Computed values

Calculations on the GaN–amorphous AlScO₃ interface with r²SCAN with hybrid band edges (remark: a learned potential made the glass) yield a VBO (GaN − AlScO₃) of 1.25 eV.